Simulation summary

Compound  System  Theory  Remark  Result
gas-phase reaction SiH3(NHiPr) → SiH3(NH2) + propene  -  ωB97M-V//PBE0-D3(BJ)  not checked against measurements  reaction enthalpy at 298 K 66.0 kJ/mol; Gibbs energy of reaction at 298 K and 1 bar 16 kJ/mol; Gibbs energy of reaction at 500 K and 1 bar -20 kJ/mol; Gibbs energy of reaction at 700 K and 1 bar -55 kJ/mol
CaF2(111)  reaction Ca* + F* + CH3COOH(g) → Ca(CH3COO)* + HF(g) at a top Ca atom (originally bonded to 7 F), 1.52 nm² cell  HSE06-D3(BJ)//r2SCAN+rVV10  not checked against measurements  reaction energy of the ligand's uptake 0.04 eV
amorphous In-Ga oxide (In:Ga = 3:1)  O atom (bonded to 3 In at 2.14 to 2.18 Å), defect-free, quenched sample 2  HSE06 on r2SCAN geometries  such values missed their lab check; a learned potential made the glass; the sign means little, as η is near 1  quadrupole coupling C_Q of ¹⁷O -3.84 MHz
the aqueous conversion of [NiF3(OH)(H2O)2]²⁻ (distorted octahedral, triplet) to [NiF3(OH)(H2O)]²⁻ (square pyramidal, triplet)  balanced by liquid water  PBE0-D3(BJ)/SMD//B3LYP-D4 with no outer waters  not checked against measurements; a species may have a lower form  standard Gibbs energy change at 25 °C -3.6 kJ/mol
a-In–Ga–Zn–O with cation ratio In:Ga:Zn = 1:4:1  O atom (bonded to 1 In, 1 Ga and 1 Zn; 3.52 Å from the defect) at an O vacancy holding one H (charge -1; as H on metal; the missing O was bonded to 3 Ga; nearest metals Ga at 1.8 Å, Ga at 2.2 Å, Ga at 2.4 Å, Ga at 2.8 Å and Zn at 3.2 Å)  r2SCAN meta-GGA  such values missed their lab check; a learned potential made the glass; it may ionize in a larger cell; metals trap two of the electrons, and in HSE06 such forms are almost never as stable as charge +1  quadrupole coupling C_Q of ¹⁷O 5.05 MHz; field-gradient asymmetry η 0.36
ZrCp(NMe2)3 adsorbed on bare rutile TiO2(110)  coverage 0.87 per nm², intact  r2SCAN+rVV10  at best metastable, as a reacted form is lower in r2SCAN+rVV10  deformation energy of the surface 1.31 eV; deformation energy of the adsorbate 1.12 eV; interaction energy of the deformed adsorbate and surface -3.92 eV; nonlocal dispersion term of the adsorption energy -0.90 eV
Langmuir–Hinshelwood step acac(a) + HCOOH(a) → Hacac(a) + HCOO(a) over Ir(111)  Hacac: acetylacetone (enol), acac: acetylacetonate  harmonic transition-state theory on optB88-vdW//rev-vdW-DF2  the same calculation in rev-vdW-DF2 missed its lab check on barriers  log10 of the forward rate constant in s⁻¹ (200 °C, per site at unit coverages) 12.5; log10 of the forward rate constant in s⁻¹ (300 °C, per site at unit coverages) 12.5; log10 of the forward rate constant in s⁻¹ (400 °C, per site at unit coverages) 12.5; log10 of the backward rate constant in s⁻¹ (300 °C, per site at unit coverages) 9.1
amorphous phase of SiO2  one NO molecule, at one cell's bottleneck, in a ring of 9 Si and 9 O atoms, centred 2.25 Å from the nearest atom of the undisturbed glass, closest contact O to O 2.51 Å  rev-vdW-DF2 on r2SCAN+rVV10 geometries  not checked against measurements; a learned potential made the glass; the search can miss sites where the gas takes an electron or reacts  barrier to permeation (highest point of the easiest path through the glass, relative to the free gas) 0.82 eV; barrier to diffusion (highest point of the easiest path through the glass, relative to the lowest site) 1.14 eV
gas-phase protolysis Ir(acac)(cod) + HI → Ir(cod)I + Hacac  Hacac: acetylacetone (enol), acac: acetylacetonate, cod: 1,5-cyclooctadiene  r2SCAN-D4//ωB97X-D3(BJ)  the same calculation in ωB97M-V missed its lab check on transition metals' reaction enthalpies  reaction enthalpy at 298 K 42.7 kJ/mol
CH3CHCHC(CH3)O adsorbed on the Co/Si-terminated CoSi2(110) surface  -  r2SCAN+rVV10//rev-vdW-DF2  the same calculation in rev-vdW-DF2 missed its lab check  adsorption energy (negative if bound) -2.42 eV; formation energy (against CH4(g), H2O(g) and H2(g)) 3.66 eV
elementary step SiClN(CH3)2* → N(CH3)2* + SiCl* on Si-terminated PtSi(011) (b < a < c setting)  -  r2SCAN+rVV10//rev-vdW-DF2  not checked against measurements  reaction energy (each species adsorbed separately) 0.12 eV
substrate-free HfO2 film 6 cation layers thick, cut parallel to the (001) plane of the tetragonal P42/nmc crystal  indexed on a 3.6 × 3.6 × 5.2 Å cell, with 1 × (O replaced by 2 Cl) on each face per 25 Å² cell  r2SCAN on r2SCAN+rVV10 geometries  not checked against measurements  energy of the crystal that it was cut from relative to the bulk monoclinic (P21/c) phase 147.5 meV per cation